Simulation summary

- La₃Y₂Ir₂ [C2/m, #12]: r²SCAN unscreened intraband plasma energy 2.85 eV, unscreened plasma energy (minimum over polarisation directions) 2.37 eV, lowest plasmon energy 11.73 eV, Q_LSP (−ε′/ε″) at 633 nm 0.24, opaque-surface solar absorptance α_sol 42 %, visible light transmittance of a 10 nm film 32 %
- Sc₆Pd₅Al [Cmmm, #65]: r²SCAN unscreened intraband plasma energy 4.55 eV, unscreened plasma energy (minimum over polarisation directions) 4.23 eV, lowest plasmon energy 12.37 eV, Q_LSP (−ε′/ε″) at 633 nm 0.48, opaque-surface solar absorptance α_sol 41 %, visible light transmittance of a 10 nm film 50 %
- Sc4MnGa3 [R-3m]: r²SCAN unscreened intraband plasma energy 3.71 eV, unscreened plasma energy (minimum over polarisation directions) 3.61 eV, lowest plasmon energy 14.03 eV, opaque-surface solar absorptance α_sol 48 %, visible light transmittance of a 10 nm film 23 %, width of the hyperbolic region 0.00 eV
- CuAuGa [P4₂/mmc, #131]: r²SCAN unscreened intraband plasma energy 6.77 eV, unscreened plasma energy (minimum over polarisation directions) 6.65 eV, lowest plasmon energy 11.79 eV, Q_LSP (−ε′/ε″) at 633 nm 0.43, opaque-surface solar absorptance α_sol 29 %, visible light transmittance of a 10 nm film 19 %